Computed values

When rock-salt TiN [Fm-3m] is calculated with DFT-LDA, the density of states N(E) averaged over approximately EF ± 0.4 eV is 0.422 states/eV per atom.
When AlB2-type HfB2 [P6/mmm] is calculated with DFT (PBEsol), the density of states N(E) averaged over approximately EF ± 0.4 eV is 0.097 states/eV per atom, the isotropic shear modulus μ (Hill approximation) is 255.1 GPa, the E_VRH is 577.7 GPa, the elastic stiffness constant C11 is 622.0 GPa, the elastic stiffness constant C12 is 67.29 GPa and the elastic stiffness constant C13 is 129.4 GPa. As measured, it has a shear modulus of 228 GPa and a Young's modulus of 500 GPa (AlB2 type).